Simulation summary

Formula	Space group	Case	Functional	Remark	Result
InGaAs2	-	(110) film, around 8 Å in thickness	PBEsol	-	unit-cell edge length a 7.170 angstrom; b-axis lattice constant 7.170 angstrom; mean distance to the closest neighbouring atom 2.485 angstrom; out-of-plane distance between the outermost atoms 6.942 angstrom
chalcopyrite CuGaSe2	I-42d	Ir-for-Ga substitution (IrGa), on 1 of 8 sublattice sites	r2SCAN	-	unit-cell edge length a 5.630 angstrom; lattice parameter c 10.96 angstrom; avg. dopant–NN distance (4 neighbors) 2.397 angstrom; relative variation of the volume per atom -0.461 %
Ca2CrTaO6	C2/m	-	r2SCAN	not the ground state	unit-cell edge length a 9.418 angstrom; b-axis lattice constant 5.477 angstrom; lattice parameter c 5.480 angstrom
TiTaWMo	F-43m	Cr-for-Mo substitution (CrMo), on 1 of 8 sublattice sites	r2SCAN	-	unit-cell edge length a 6.382 angstrom; avg. dopant–NN distance (8 neighbors) 2.769 angstrom; relative variation of the volume per atom -0.193 %
Mo6IrPt	Pm-3	Au-for-Ir substitution (AuIr), on 1 of 4 sublattice sites	r2SCAN	-	unit-cell edge length a 4.990 angstrom; avg. dopant–NN distance (12 neighbors) 2.805 angstrom; relative variation of the volume per atom 0.398 %
Y3BiO7	P-1	-	HSE06	-	unit-cell edge length a 6.469 angstrom; b-axis lattice constant 6.472 angstrom; lattice parameter c 7.626 angstrom
Ca2MoN3	P-1	S substituting for N (site 2 of 3), 1 in 18	r2SCAN	-	unit-cell edge length a 5.889 angstrom; b-axis lattice constant 6.015 angstrom; lattice parameter c 6.560 angstrom; avg. dopant–NN distance (2 neighbors) 2.370 angstrom; relative variation of the volume per atom 3.305 %
In3Al3P2As4	P3m1	Si substituting for P (next to 4 Al), 1 in 6	r2SCAN	-	unit-cell edge length a 4.113 angstrom; lattice parameter c 20.35 angstrom; avg. dopant–NN distance (4 neighbors) 2.465 angstrom; relative variation of the volume per atom 0.582 %
In2SnBi2	C2/m	Cd-for-In substitution (CdIn) (2-fold site), on 1 of 12 sublattice sites	PBEsol	-	unit-cell edge length a 9.467 angstrom; b-axis lattice constant 5.592 angstrom; lattice parameter c 11.42 angstrom; avg. dopant–NN distance (2 neighbors) 3.007 angstrom; relative variation of the volume per atom -0.458 %
delafossite YCuO2	R-3m	Hg-for-Cu substitution (HgCu), on 1 of 7 sublattice sites	HSE06	-	unit-cell edge length a 3.518 angstrom; lattice parameter c 17.47 angstrom; avg. dopant–NN distance (2 neighbors) 2.234 angstrom; relative variation of the volume per atom 1.768 %
NaTaN2	I-42d	-	PBEsol	-	unit-cell edge length a 5.326 angstrom; lattice parameter c 8.789 angstrom; mass per unit volume 6.181 g cm⁻³; mean distance to the closest neighbouring atom 2.074 angstrom; average distance between Na and its 4 nearest neighbours 2.481 angstrom
fluorite-type PtAl2	Fm-3m	Mn substituting for Pt, 1 in 8	r2SCAN	-	unit-cell edge length a 5.911 angstrom; avg. dopant–NN distance (8 neighbors) 2.570 angstrom; relative variation of the volume per atom 0.345 %
Cu3ZnSn2O6	P4mm	-	r2SCAN+rVV10	-	unit-cell edge length a 3.819 angstrom; lattice parameter c 11.77 angstrom; mass per unit volume 5.702 g cm⁻³; mean distance to the closest neighbouring atom 1.990 angstrom; average distance between Zn and its 8 nearest neighbours 2.389 angstrom
Cu11Ga3	Pm	-	r2SCAN	-	unit-cell edge length a 4.449 angstrom; b-axis lattice constant 4.200 angstrom; lattice parameter c 9.269 angstrom
NbPd5Zn	P4/mmm	Al substituting for Zn, 1 in 4	r2SCAN	-	unit-cell edge length a 3.980 angstrom; lattice parameter c 6.896 angstrom; avg. dopant–NN distance (8 neighbors) 2.513 angstrom; relative variation of the volume per atom -0.224 %
Hf2FeIr	Fm-3m	Mn-for-Fe substitution (MnFe), on 1 of 8 sublattice sites	r2SCAN	-	unit-cell edge length a 6.426 angstrom; avg. dopant–NN distance (8 neighbors) 2.779 angstrom; relative variation of the volume per atom -0.188 %